InAl4P4As (space group I-4, no. 82)
functional: DFT (PBEsol)
volume: 21.8 Å³/atom